First-principles data

compound; symmetry; theory; elastic constant C44 [GPa]; Poisson's ratio (Hill average); longitudinal speed of sound in a polycrystal [km/s]; transverse speed of sound in a polycrystal [km/s]; elastic Debye temperature [K]
TlKF2; R-3m; PET-MAD-S 1.6 (machine-learned potential); 21.91; 0.308; 3.112; 1.641; 200.5
Ti2AuNi3Al2; No. 115; MACE-MPA-0 (machine-learned potential); 84.56; 0.364; 5.223; 2.416; 338.6
V4ZnC2Sb; No. 187; SevenNet-0 (machine-learned potential); 47.75; 0.351; 5.360; 2.570; 368.9
NbRhIr2; P4/mmm; SevenNet-l3i5 (machine-learned potential); 106.0; 0.360; 5.051; 2.360; 319.8
SrAgP; P-6m2; SevenNet-0 (machine-learned potential); 16.09; 0.350; 4.063; 1.949; 226.3
Pb5SnS4Se2; No. 164; SevenNet-l3i5 (machine-learned potential); 35.34; 0.300; 3.368; 1.800; 197.8
La2Y2Ge2O; I4/mmm; SevenNet-l3i5 (machine-learned potential); 18.03; 0.355; 4.497; 2.130; 245.7
HfAuSn; No. 216; LDA; 31.37; 0.409; 3.682; 1.445; 175.3